{"compound": "alpha-Ga2O3", "space_group": "R-3c", "method": "r²SCAN", "r2SCAN-BTE phonon thermal conductivity at 300 K, maximised over all directions [W/m-K]": 16.97}
{"compound": "MoHf3N6", "space_group": "Cmc21", "method": "r²SCAN", "r2SCAN-BTE phonon thermal conductivity at 300 K, maximised over all directions [W/m-K]": 7.33}
{"compound": "Ba6CeO8", "space_group": "Fm-3m", "method": "r²SCAN", "r2SCAN-BTE phonon thermal conductivity at 300 K, maximised over all directions [W/m-K]": 1.76}
{"compound": "InSc3S6", "space_group": "R3", "method": "r²SCAN", "r2SCAN-BTE phonon thermal conductivity at 300 K, maximised over all directions [W/m-K]": 3.13, "lattice contribution to the thermal conductivity at 300 K (directional average, single isotope per element, r2SCAN + BTE) [W/m-K]": 2.88, "4-phonon to total scattering rate ratio for heat-carrying modes (phonon BTE, r2SCAN, 300 K) [%]": 6.4, "phonon MFP at 50% of cumulative κL at 300 K from the Boltzmann transport equation with r2SCAN [nm]": 47.6, "phononic thermal conductivity κph parallel to the crystallographic a axis at 300 K from the BTE at the r2SCAN level [W/m-K]": 2.74, "b-axis κl at T = 300 K obtained by solving the BTE with the r²SCAN functional [W/m-K]": 2.74}
{"compound": "Ag2ZnSnTe4", "space_group": "I-4", "method": "r²SCAN", "r2SCAN-BTE phonon thermal conductivity at 300 K, maximised over all directions [W/m-K]": 1.73}
{"compound": "Ga2CaTe4", "space_group": "Cccm", "method": "r2SCAN+rVV10", "r2SCAN-BTE phonon thermal conductivity at 300 K, maximised over all directions [W/m-K]": 2.26}
{"compound": "CuZn2GaS4", "space_group": "I-42m", "method": "r²SCAN", "r2SCAN-BTE phonon thermal conductivity at 300 K, maximised over all directions [W/m-K]": 16.87}
{"compound": "In4Ba5Te4S7", "space_group": "Imm2", "method": "r²SCAN", "r2SCAN-BTE phonon thermal conductivity at 300 K, maximised over all directions [W/m-K]": 1.92}
{"compound": "SnBa2Se3F2", "space_group": "Pnma", "method": "r²SCAN", "r2SCAN-BTE phonon thermal conductivity at 300 K, maximised over all directions [W/m-K]": 1.99}
{"compound": "wurtzite InP", "space_group": "P63mc", "method": "r²SCAN", "r2SCAN-BTE phonon thermal conductivity at 300 K, maximised over all directions [W/m-K]": 63.66}
{"compound": "TaNdCa2O6", "space_group": "Pc", "method": "r²SCAN", "r2SCAN-BTE phonon thermal conductivity at 300 K, maximised over all directions [W/m-K]": 1.91}
{"compound": "AlGa2As3", "space_group": "I-4m2", "method": "r2SCAN+rVV10", "r2SCAN-BTE phonon thermal conductivity at 300 K, maximised over all directions [W/m-K]": 39.72}